First-principles data

rev-vdW-DF2 on r2SCAN+rVV10 geometries gives one CO molecule in SiO2 (amorphous, densified) (at the bottleneck of one simulation cell, within a ring of 9 Si and 9 O, centered 2.03 Å from the nearest atom of the unperturbed glass, shortest contact C···O 2.32 Å) (remark: not checked against measurements; the glass is a bond-switching model) an energy barrier for permeation from the gas phase to the highest saddle point on the most favourable path through the glass of 1.33 eV and a diffusion energy barrier ΔE_diff (top of the easiest pathway through the glass, with the lowest-energy site as zero) of 1.59 eV.